Simulation summary

α-rubidium azide by r2SCAN -> magnetic moment 0.0 μB per atom
Li2NiGe2 (I41/amd) by r2SCAN -> magnetic moment 0.0 μB per atom